Simulation summary

Calculations on the open [11-2] step on the (111) surface of NiSi₂ (fluorite structure, unreconstructed, terrace ending in a whole Si-Ni-Si layer, one layer high, from the vicinal (375) surface with terraces 9.5 Å wide, second lowest-energy edge termination in PBEsol at midway chemical potentials, whose least coordinated atom is Si with 5 neighbours, stoichiometric, for the Ni atom with 6 neighbours within 2.80 Å) with PBEsol yield a displacement u_⊥ from the bulk lattice site (normal to the vicinal plane, positive outwards) of -0.13 Å, a mean bond-length relaxation (d − d_bulk)/d_bulk of -1.8 % and an ε_d − E_F (occupied states only) of -2.89 eV.
Calculations on the reaction N-H* + SiMe(OMe)3 → N-SiMe(OMe)2* + MeOH (first ligand exchange) on β-Si₃N₄(0001) surface with 6.0 NH₂/nm² and 6.0 NH/nm² (1.50 nm² cell) with r2SCAN+rVV10 (remark: not checked against measurements) yield a pre-reaction adsorption energy (negative = energetically favorable) of -0.69 eV, an E(separated products) − E(separated reactants) of -0.04 eV, a reaction energy ΔE_r before product desorption, referenced to the separated reactants of -0.25 eV and an energy of desorption of the volatile reaction product of 0.21 eV.